Simulation summary

* RbScO₂ in P6₃/mmc: TPSSh computed smallest direct gap 5.003 eV
* Be2CuInTe4 in I-42m, on the lattice of Be2CuGaTe4: DD-r2SCANH computed smallest direct gap 2.283 eV
* Sn4TiS4Se6 in P3m1, at 4 GPa: HSE06+D3(BJ) computed smallest direct gap 0.829 eV
* As₂SSe₂ in R3̄m, -1.5% biaxial strain parallel to (0001): PBE0-1/3 computed smallest direct gap 1.772 eV